Simulation summary

With PET-MAD-S 1.6+D3(BJ) (machine-learned potential), we obtain for BaLiAgGeSe<sub>4</sub> in I-4 (+3% uniaxial strain along [001], other dimensions held) a total energy per atom referenced to zero strain of 3.153 meV per atom and an applied uniaxial stress (σ > 0 for tension) of 1.245 GPa. Calculations on Ta<sub>3</sub>VO<sub>10</sub> in Pm (+0.75% biaxial strain in the (100) plane) with DFT (PBEsol) yield a total energy per atom referenced to zero strain of 1.992 meV per atom and a mean in-plane stress (negative in compression) of 3.241 GPa.